DFT (PBEsol) run on Ti5Si3 (space group P63/mcm), neutral Si vacancy, 32-atom cell, Si-rich finished: defect formation enthalpy ΔHf = 4.17 eV
r2SCAN+rVV10 run on Sn3PtS7Se (space group R3m), neutral Pt-on-Sn antisite, 24-atom cell, from the pure elements (remark: doubtful: it includes the strain energy of another functional's geometry) finished: defect formation enthalpy ΔHf = 0.15 eV
r2SCAN+rVV10 run on NbWS2Te2 (space group P-6m2), Te_i^× defect, 24-site supercell, all Δμ = 0 relative to the elemental phases (remark: doubtful: it includes the strain energy of another functional's geometry) finished: defect formation enthalpy ΔHf = 3.76 eV
RPBE+D3 run on ordered In0.25Ga0.75P (space group R3m), V_In^× defect, 32-site supercell, all Δμ = 0 relative to the elemental phases (remark: doubtful: it includes the strain energy of another functional's geometry) finished: defect formation enthalpy ΔHf = 2.99 eV
MACE-MPA-0 (machine-learned potential) run on ScGe2NbO8 (space group I-4), Nb_Ge^× defect (site 1 of 2), 24-site supercell, all Δμ = 0 relative to the elemental phases finished: defect formation enthalpy ΔHf = -3.01 eV
DFT (r2SCAN) run on InGaAl4As6 (space group P2), neutral In interstitial, 24-atom cell, from the pure elements (remark: doubtful) finished: defect formation enthalpy ΔHf = 3.62 eV
DFT (PBE) run on TiAl3 (space group C2/m), Ti_Al^× defect (next to 7 Al and 5 Ti), 24-atom supercell, Ti-rich conditions (remark: doubtful: it includes the strain energy of another functional's geometry) finished: defect formation enthalpy ΔHf = -0.25 eV
DFT (PBE) run on TaNbAsP (space group Imm2), neutral Ta vacancy, 36-atom cell, from the pure elements (remark: doubtful: it includes the strain energy of another functional's geometry) finished: defect formation enthalpy ΔHf = 3.75 eV
DFT (PBE) run on rock-salt PbSe (space group Fm-3m), neutral Li interstitial, 32-atom cell, from the pure elements (remark: doubtful: it includes the strain energy of another functional's geometry) finished: defect formation enthalpy ΔHf = -0.24 eV
DFT (LDA) run on InGaAl2N4 (space group Cm), Ga_i^× defect, 32-site supercell, all Δμ = 0 relative to the elemental phases (remark: doubtful: it includes the strain energy of another functional's geometry) finished: defect formation enthalpy ΔHf = 6.82 eV
MACE-MPA-0 (machine-learned potential) run on rutile TiO2, V_Ti^× defect, 48-atom supercell, O-rich conditions finished: defect formation enthalpy ΔHf = 3.30 eV
DFT (LDA) run on TaNbSSe3 (space group P3m1), V_S^× defect, 24-site supercell, all Δμ = 0 relative to the elemental phases (remark: doubtful: it includes the strain energy of another functional's geometry) finished: defect formation enthalpy ΔHf = 2.94 eV